Crystal & Symmetry & System & Functional & Remark & Charge-state transition level (0/+1) referenced to the VBM [eV] & ∂(ε(+1/0) − E_VBM)/∂P [meV/GPa] & Pressure coefficient of the depth of the (+1/0) charge transition level below the conduction band edge [meV/GPa] \\
\hline
InGaZnO4 & P2/m & iron at the gallium position, chemically ordered cations, lowest-energy relaxed structure in each charge state & HSE06 hybrid DFT & not checked against measurements & 0.64 & 6 & 17 \\